With scalar-relativistic r2SCAN, we obtain for an isolated system of one neutral sulfur atom and one neutral germanium atom (lowest electronic state found, the interaction energy over the bare nuclei's repulsion) (remark: not checked against measurements) a screening function Φ(R = 1.1 Å) of 0.00744, a screening function Φ(R = 1.2 Å) of 0.00500, a screening function Φ(R = 1.3 Å) of 0.00309, a screening function Φ(R = 1.4 Å) of 0.00162, a screening function Φ(R = 1.5 Å) of 0.000523 and a screening function Φ(R = 1.6 Å) of -0.000270.
Calculations on PtAl intermetallic (space group P2<sub>1</sub>3) with PBEsol on rescaled r2SCAN geometries (remark: not checked against measurements) yield a ballistic conductance per cross-sectional area of the bulk crystal for [001] transport at 300 K of 0.209 ×10¹⁵ S/m².
Calculations on a Ti atom (in C6H18N3Ti; bonded to 3 N, and to 2 O of the surface) of the adsorbed product of the step O-H* + Ti(NMe2)4 → O-Ti(NMe2)3* + HNMe2 on amorphous InGaZnO4 with 6.9 OH per nm² (coverage 0.86 per nm²) with r2SCAN on r2SCAN+rVV10 geometries (remark: one small patch, and a learned potential made the glass; the surface is metastable, as it has a lower form; the product may have lower forms) yield an atoms-in-molecules (AIM) charge on Ti in the ground state of 2.13 e, a Bader charge of Ti with the core hole (hole charge included) of 1.87 e and an increase in the adsorbate's Bader electron population with the core hole (an overestimate of the charge transfer) of 0.43.
Calculations on a single Cu adatom at a close-packed Cu(100) step with Ge occupying half of the edge sites in alternation with PBEsol (remark: the same calculation in r2SCAN+rVV10 missed its lab check on barriers; the added element's arrangement is assumed) yield an E<sub>a</sub> for hopping on the upper terrace of 0.638 eV, an activation energy for adatom hopping along the foot of the step of 0.381 eV, a hopping barrier for interlayer transport down the step, measured from the upper-edge site of 0.782 eV, an additional step-edge barrier for hopping down, taken as descent saddle energy minus terrace saddle energy of 0.226 eV, a descent saddle-point energy for the exchange mechanism, relative to the upper-edge adsorption site of 0.328 eV and a Schwoebel barrier for exchange at the step edge (descent saddle less terrace saddle) of -0.228 eV.
With r2SCAN+rVV10//rev-vdW-DF2, we obtain for *SiH<sub>2</sub> → *SiH + *H on TaSi<sub>2</sub>(10-12) (Si-terminated) (remark: the same calculation in rev-vdW-DF2 missed its lab check) an energy barrier for the surface reaction from the adsorbed initial state of 0.03 eV.
Calculations on zinc blende AlN co-doped with 12.5% Mg and 12.5% Ti on the cation sites (stress-free, one quasi-random Al36Mg6Ti6N48 cell) with r2SCAN (remark: not checked against measurements) yield an energy referenced to the wurtzite polymorph of 36.6 meV per formula unit.
With r2SCAN+rVV10, we obtain for monoclinic Hf<sub>0.5</sub>Zr<sub>0.5</sub>O<sub>2</sub>, space group P21/c, doped with lanthanum (6.25% of cation sites) and containing 1.56% compensating oxygen vacancies (clamped to the polar phase's (001) plane at -1% biaxial strain, in its own lowest orientation, one quasi-random Hf15Zr15La2O63 cell) an average effective coordination number of O of 3.3 and a mean bond length at O sites of 2.130 Å.
With r2SCAN, we obtain for the Ta<sub>Mo</sub> defect in molybdenum (remark: the same calculation in PBEsol missed its lab check) a triply degenerate eigenvalue of the elastic dipole tensor (> 0 for dilatation of the crystal) of 3.4 eV.
With HSE06-D3//r2SCAN+rVV10, we obtain for SiMe3(NMe2) adsorbed on amorphous SiO2 with 2.1 OSiMe3 and 2.1 OH per nm² (coverage 0.69 per nm², intact) (remark: not checked against measurements; one small patch, and a learned potential made the glass; the surface is metastable, as it has a lower form) an adsorption energy, negative when adsorption is favourable of -0.55 eV.
With r2SCAN+rVV10, we obtain for the reaction Si-C + H2O → Si-OH + H-C of one molecule with one Si-C bond in amorphous Si<sub>40</sub>O<sub>40</sub>N<sub>18</sub>C<sub>10</sub>H<sub>14</sub> cell representing SiOCN with 11 at.% H (at one 1.98 Å bond picked for a low transition state and for a low product, with the attacked Si bonded to 2 O, 1 N and 1 C, and the leaving C to 2 H and 2 Si at angles of 97°, 109° and 140° to the bond, in the product) (remark: the glass is a bond-switching model) a separation between the Si under attack and the departing C of 3.49 Å, a Si–O_mol distance at the attacked Si of 1.62 Å, a distance between the O of the molecule and the transferred H of 2.46 Å and a d(C_leaving–H_transferred) of 1.09 Å.
Calculations on a shorted BaTiO<sub>3</sub> FeCAP (P4mm phase, (001) orientation) with SrO-terminated SrMoO<sub>3</sub>(001) on both sides (17 cation planes thick, ending in TiO2, cubic perovskite SrMoO3 strained to fit the film, abrupt single-domain model) with RPBE on r2SCAN+rVV10 geometries (remark: the same calculation in r2SCAN+rVV10 missed its lab check; carriers spilled into the film in r2SCAN+rVV10, so barriers and fields reflect a pinned band edge, not the interface; includes any change in the interface's bonding) yield a Δφ<sub>Bn</sub> on switching P from pointing toward the electrode to pointing away from it of 0.44 eV.
With r2SCAN-D4//ωB97X-D3(BJ), we obtain for formation of the PF<sub>3</sub>⁺ fragment ion via e⁻ + Ir(PF<sub>3</sub>) → Ir + PF<sub>3</sub>⁺ + 2e⁻ in the gas phase (remark: not checked against measurements; includes a large, rough spin-orbit shift) an E<sub>th</sub> (thermochemical, 0 K) of 13.85 eV.
With RPA+rSE@PBEsol//r2SCAN+rVV10, we obtain for AlMe2Cl adsorbed on bare monoclinic HfO2(-111) (coverage 0.76 per nm², intact) (remark: not checked against measurements; counts from the monomer, though the vapour can be largely dimers) an adsorption energy, negative when adsorption is favourable of -2.83 eV.
Calculations on interstitial Ni in Al3Ni (space group Pnma) (in an open site, not as a dumbbell, lowest such form found) with RPBE + dilute-defect thermodynamics (remark: not checked against measurements) yield an effective formation energy at 300 °C in the stoichiometric crystal of 1.09 eV, an apparent activation energy of defect formation at 300 °C for a 0.2 at.% Al excess of 2.07 eV and an apparent activation energy of defect formation at 300 °C for a 0.2 at.% Ni excess of 0.36 eV.
With binary-encounter-Bethe (BEB) theory on Hartree-Fock orbitals with an ωB97M-V threshold, we obtain for gaseous Mo(MeCp)(CO)(NO) (name: carbonyl(methylcyclopentadienyl)(nitrosyl)molybdenum) (remark: not checked against measurements; its ionization threshold is unsure; Hartree-Fock's electronic state may differ from DFT's) a maximum total electron-impact ionization cross section of 23.8 Å² and an energy of the electron-impact ionisation cross-section maximum of 79 eV.
With HISS, we obtain for a regular O atom near the interface of amorphous Al2O3 on ZnO(11-20) (3.1 Å into the amorphous Al2O3 from interface 1, total charge +1, reaction: O-H → H on another O, sought towards the channel's middle) (remark: one path at one site in one model; not checked against measurements) a forward energy barrier of 1.48 eV, a reverse barrier of 0.86 eV and an energy of the final state relative to the initial state of 0.61 eV.
With r2SCAN, we obtain for indium (space group I4/mmm) (body-centred tetragonal structure, in tension along [001], other stresses relaxed) (remark: in r2SCAN the structure is unstable, or nearly so, even before it's strained) a stored elastic energy at 45% elongation of 201.5 meV/atom, a stored elastic energy at 47.5% elongation of 217.3 meV/atom and a stored elastic energy at 50% elongation of 233.0 meV/atom.
With ωB97M-V//ωB97X-D3(BJ), we obtain for gaseous RuOCl3 (name: trichlorooxoruthenium) an energy of the relaxed cation relative to the cation at the neutral geometry of -0.23 eV and an E(anion, optimized) − E(anion, neutral geometry) of -0.41 eV.
With PBEsol + Landauer transport, we obtain for interstitial F at the Σ5(310)[001] STGB in CsCl-type NiAl (3.86 solute atoms per nm²) (remark: the same calculation in r2SCAN missed its lab check on pure metals' clean boundaries; the solute changed the boundary's structure) a change in specific resistance relative to the clean grain boundary of 0.551 fΩ m², a specific resistance of 1.11 fΩ m², an electron reflection coefficient R (mean) of 52.7 % and a ballistic Landauer conductance per unit area of 0.4756 ×10¹⁵ S/m².
With HISS, we obtain for a C vacancy near the interface of SiO2 on 4H-SiC(11-20) (2.2 Å into the 4H-SiC from interface 2, at a site bonded to 4 Si) (remark: one site in one model; the defect moves or rebonds away from this site; the same calculation in HSE06 missed its lab check) a defect effective U parameter centered on charge state +1 of 1.80 eV.
Calculations on electron-impact cracking of TaO(NH<sub>2</sub>)<sub>2</sub> gas to Ta(NH<sub>2</sub>)<sub>2</sub>⁺ + O + 2e⁻ with CCSD(T)//ωB97X-D3(BJ) (remark: not checked against measurements; a ground state's spin is unsure) yield an E<sub>th</sub> (thermochemical, 0 K) of 14.77 eV.
Calculations on atomic I adsorbate on the Si termination of PtSi(011) (b < a < c) with detailed balance with unit sticking on RPBE//rev-vdW-DF2 (remark: the same calculation in rev-vdW-DF2 missed its lab check on binding energies) yield a log₁₀ of the desorption rate coefficient in s⁻¹ at 200 °C of -10.2, a log₁₀ of the desorption rate coefficient in s⁻¹ at 300 °C of -6.0 and a log₁₀ of the desorption rate coefficient in s⁻¹ at 400 °C of -3.1.
Calculations on the gas-phase dissociative electron attachment e⁻ + Mo(CO)(CNMe) → Mo(CO)⁻ + CNMe (CNMe: methyl isocyanide) with B2GP-PLYP-D3(BJ)//ωB97X-D3(BJ) (remark: not checked against measurements; a ground state's spin is unsure) yield an E<sub>th</sub> (thermochemical, 0 K) of 1.35 eV.
With r2SCAN, we obtain for Sc5Sn3 (space group P63/mcm) (r2SCAN structure) a Sharvin conductance per unit area through the (0001) plane of 0.219 ×10¹⁵ S/m², a Sharvin conductance per unit area through the (10-10) plane of 0.191 ×10¹⁵ S/m², a Sharvin conductance per unit area through the (11-20) plane of 0.191 ×10¹⁵ S/m² and a Sharvin conductance per unit area through the (10-11) plane of 0.211 ×10¹⁵ S/m².
Calculations on the Sb<sub>N</sub> defect in gallium nitride (net spin 1 μB at charge +1 and 0 μB at charge 0) with r2SCAN (remark: such values missed their lab check) yield a reorganisation energy λ for q = +1, starting at the q = 0 equilibrium geometry of 0.39 eV, a S<sub>HR</sub> in charge state +1, from the geometry of charge state 0 of 9.0, a ħΩ (charge +1, +1/0 configuration coordinate) of 33 meV, a reorganisation energy λ for q = 0, starting at the q = +1 equilibrium geometry of 0.45 eV, a S<sub>HR</sub> in charge state 0, from the geometry of charge state +1 of 9.8 and a ħΩ (charge 0, +1/0 configuration coordinate) of 37 meV.
With ωB97M-V//ωB97X-D3(BJ), we obtain for the gas-phase dissociative electron attachment e⁻ + SiCpH3 → SiCpH2⁻ (rearranged) + H (remark: not checked against measurements) an E<sub>th</sub> (thermochemical, 0 K) of 2.25 eV.
Calculations on the rhodium silicide (111) surface (space group Pnma) (outer planes as cut: Rh/Si/Rh/Si at depths of 0.0/0.8/1.0/1.1 Å, axes: 5.6 × 3.1 × 6.4 Å) with r2SCAN+rVV10//rev-vdW-DF2 (remark: not checked against measurements) yield a workfunction of 4.63 eV.
Calculations on P solute at the Σ7(21-30)[0001] STGB in hcp Ru (one solute atom per 0.61 nm²) with RPBE (remark: the same calculation in r2SCAN missed its lab check) yield an E<sub>seg</sub> at the most favorable segregation site, relative to a substitutional site in bulk Ru (negative if bound) of -2.04 eV.
With r2SCAN+rVV10, we obtain for SO<sub>2</sub> adsorbed on the (0001) face of β-Si<sub>3</sub>N<sub>4</sub> carrying 6.0 × 10¹⁴ cm⁻² NH<sub>2</sub> and 6.0 × 10¹⁴ cm⁻² NH (coverage 0.67 per nm², intact) a Bader net charge on the adsorbed molecule or its fragments of -0.26 e and an adsorption-induced vacuum level shift of 0.94 eV.
Calculations on an O atom (bonded to 3 In; to 4 In without the defect; 3.55 Å from the defect) at interstitial H (charge -1; as H on metal; nearest metals In at 1.8 Å, In at 2.2 Å, In at 2.8 Å, In at 3.4 Å and In at 3.5 Å) in am-In<sub>2</sub>O<sub>3</sub> with LAK on r2SCAN geometries (remark: such values missed their lab check; a learned potential made the glass; usually not the lowest form at this charge) yield a NQCC C_Q for ¹⁷O of 2.97 MHz.
Calculations on the reaction IrF6* + AlH3* → IrF5* + AlH3F* on Ir(111) with harmonic transition-state theory on optB88-vdW//rev-vdW-DF2 (remark: the same calculation in rev-vdW-DF2 missed its lab check on barriers; a bond is so stretched that an adsorbate may be little more than its pieces; the barrier may be far too high, as the path may not begin at the reactant's lowest pose) yield a log10(k<sub>f</sub>/s⁻¹) at 200 °C, per site at unit coverages of 7.6, a log10(k<sub>f</sub>/s⁻¹) at 300 °C, per site at unit coverages of 8.4, a log10(k<sub>f</sub>/s⁻¹) at 400 °C, per site at unit coverages of 9.0 and a log₁₀(k_−1/s⁻¹), reverse step, per site with θ = 1 for each reacting adsorbate, T = 300 °C of -18.0.
Calculations on the gas-phase dissociative electron attachment e⁻ + SiMe3Et → SiMe3 + C2H5⁻ with PBE0-D3(BJ)//ωB97X-D3(BJ) (remark: not checked against measurements) yield an E<sub>th</sub> (thermochemical, 0 K) of 3.96 eV.